First-principles data

At the HSEsol level, BaCaNi2Ru2Ge4 in C222 shows an average volume per atom of 18.0 A^3/atom.
At the DFT (PBEsol) level, InGaAl2N4 in R-3m (biaxially strained by +1% in the (0001) plane) shows an average volume per atom of 9.8 A^3/atom.
According to DFT (PBEsol), Ta3NbAsBi3 in Cm has an average volume per atom of 21.0 A^3/atom.
According to hybrid DFT (HSE06), FrCsRb2Pt2H4 in Amm2 has an average volume per atom of 25.9 A^3/atom.
According to DFT (r2SCAN), BaCaHg2Al2 in P-3m1 has an average volume per atom of 26.9 A^3/atom.
According to DFT (r2SCAN), Sn5PbS2Se2Te2 in Amm2 has an average volume per atom of 29.0 A^3/atom.
According to HISS, HfIn2Ga in I-4m2 has an average volume per atom of 20.3 A^3/atom.
According to DFT (r2SCAN), SrCaZrPbO6 in R3 has an average volume per atom of 14.0 A^3/atom.
At the hybrid DFT (HSE06) level, LaAlS2 in Pm shows an average volume per atom of 22.1 A^3/atom.
According to DFT (r2SCAN), Sc3Al2N5 in C2/m has an average volume per atom of 10.2 A^3/atom.
At the DFT-LDA level, NbPd2 in Immm (at p = 6 GPa) shows an average volume per atom of 14.6 A^3/atom.
According to DFT (PBEsol), Sr2PtCu in R3m has an average volume per atom of 30.9 A^3/atom.
According to MS2, Zr3Pt in Pm-3n has an average volume per atom of 19.8 A^3/atom.
According to DFT (PBEsol), CsAuClF2 in C2/m has an average volume per atom of 27.1 A^3/atom.
According to hybrid DFT (HSE06), Ba2SH2 in I4/mmm has an average volume per atom of 22.8 A^3/atom.
According to rVV10, Hf2GeS4Se2 in Cm (uniaxial strain ε = -1.5% along [010]) has an average volume per atom of 23.7 A^3/atom.